DFT-PBE run on InGa2Al2Sb5 [Cm] finished: energy of mixing from In3Al2Sb5 and Ga3Al2Sb5 in the Imm2 structure = 4.253 meV/atom